Calculated properties

When RhNi₃Al₄ in P4/mmm, tetragonal is calculated with SevenNet-0 (machine-learned potential), the elastic tensor component C44 is 61.39 GPa. We ran MACE-MPA-0 (machine-learned potential) on Pt₂CoPdSi₈ in R-3m, rhombohedral and found that its elastic tensor component C44 is 22.03 GPa. When MoOs2Al in Fm-3m is calculated with LDA, the elastic tensor component C44 is 146.9 GPa, the Poisson's ratio (Hill) is 0.324, the vL (polycrystal) is 5.632 km s⁻¹, the transverse sound velocity vt of the polycrystalline aggregate is 2.875 km s⁻¹ and the elastic-constant Debye temperature TD is 398.8 K. We ran MEAM (force field) on MnCo3 in R-3m and found that its elastic tensor component C44 is 45.08 GPa, its Poisson's ratio (Hill) is 0.395, its vL (polycrystal) is 5.360 km s⁻¹, its transverse sound velocity vt of the polycrystalline aggregate is 2.232 km s⁻¹ and its elastic-constant Debye temperature TD is 336.2 K. When Ge3Si2C in I-4m2 is calculated with SevenNet-l3i5 (machine-learned potential), the elastic tensor component C44 is 48.00 GPa, the Poisson's ratio (Hill) is 0.336, the calculated Vickers hardness (empirical relation) is 5.021 GPa, the vL (polycrystal) is 5.608 km s⁻¹, the transverse sound velocity vt of the polycrystalline aggregate is 2.785 km s⁻¹ and the elastic-constant Debye temperature TD is 352.0 K. We ran PBEsol on Cd2STe in P3m1 (remark: doubtful) and found that its elastic tensor component C44 is 11.69 GPa, its Poisson's ratio (Hill) is 0.372, its vL (polycrystal) is 3.495 km s⁻¹, its transverse sound velocity vt of the polycrystalline aggregate is 1.579 km s⁻¹ and its elastic-constant Debye temperature TD is 171.9 K. When Rb2PbCdF6 in P4/mmm is calculated with PET-MAD-S 1.6 (machine-learned potential), the elastic tensor component C44 is 8.59 GPa. When ordered RuSn₀.₇₅Si₀.₂₅ in R3, rhombohedral is calculated with PET-MAD-S 1.6 (machine-learned potential), the elastic tensor component C44 is 56.69 GPa. We ran CHGNet 0.3.0 (machine-learned potential) on In₆MoO₁₂ in R-3, rhombohedral and found that its elastic tensor component C44 is 49.80 GPa, its Poisson's ratio (Hill) is 0.369, its vL (polycrystal) is 5.256 km s⁻¹, its transverse sound velocity vt of the polycrystalline aggregate is 2.397 km s⁻¹ and its elastic-constant Debye temperature TD is 344.3 K. We ran revPBE on face-centered cubic Ag and found that its elastic tensor component C44 is 37.31 GPa, its Poisson's ratio (Hill) is 0.357, its vL (polycrystal) is 3.392 km s⁻¹, its transverse sound velocity vt of the polycrystalline aggregate is 1.597 km s⁻¹ and its elastic-constant Debye temperature TD is 202.5 K. When it is measured, the C44 is 46 GPa (cubic, single crystal, 298 K), the Poisson's ratio is 0.37 (fcc), the longitudinal speed of sound is 3650 m/s, or 3.65 km/s (298 K), the transverse speed of sound is 1.59 km/s (293 K, isotropic solid) and the Debye temperature is 215 K (fcc). We ran PET-MAD-S 1.6 (machine-learned potential) on ordered TaSe₀.₅S₀.₅ in P-6m2, hexagonal and found that its elastic tensor component C44 is 116.7 GPa, its Poisson's ratio (Hill) is 0.341, its vL (polycrystal) is 4.335 km s⁻¹, its transverse sound velocity vt of the polycrystalline aggregate is 2.128 km s⁻¹ and its elastic-constant Debye temperature TD is 281.0 K. We ran PET-OMat-S (machine-learned potential) on Ti₂NbC₂N in I4mm, tetragonal and found that its elastic tensor component C44 is 142.7 GPa. When hcp Al in P63/mmc is calculated with PET-OMAD-S (machine-learned potential), the elastic tensor component C44 is 9.44 GPa, the Poisson's ratio (Hill) is 0.384, the vL (polycrystal) is 6.156 km s⁻¹, the transverse sound velocity vt of the polycrystalline aggregate is 2.675 km s⁻¹ and the elastic-constant Debye temperature TD is 354.9 K. Measurements on Al (Fm-3m) find a Poisson's ratio of 0.33 (cast), a longitudinal speed of sound of 6.38 km/s and a Debye temperature of 385 K (calorimetric, fit at T near theta/2). Measurements on Al (phase not stated) find a transverse speed of sound of 3.04 km/s (rolled, isotropic). We ran PET-OMat-S (machine-learned potential) on InCoTeSe in P3m1 and found that its elastic tensor component C44 is 12.52 GPa, its Poisson's ratio (Hill) is 0.280, its vL (polycrystal) is 2.832 km s⁻¹, its transverse sound velocity vt of the polycrystalline aggregate is 1.566 km s⁻¹ and its elastic-constant Debye temperature TD is 181.8 K. When Co₃InO₆ in R3, rhombohedral is calculated with PET-OMat-S (machine-learned potential), the elastic tensor component C44 is 113.0 GPa, the Poisson's ratio (Hill) is 0.280, the vL (polycrystal) is 6.950 km s⁻¹, the transverse sound velocity vt of the polycrystalline aggregate is 3.842 km s⁻¹ and the elastic-constant Debye temperature TD is 597.8 K. We ran PET-OMat-S (machine-learned potential) on YScN₂ in I4₁/amd, tetragonal and found that its elastic tensor component C44 is 130.6 GPa, its Poisson's ratio (Hill) is 0.203, its vL (polycrystal) is 8.192 km s⁻¹, its transverse sound velocity vt of the polycrystalline aggregate is 5.001 km s⁻¹ and its elastic-constant Debye temperature TD is 696.0 K.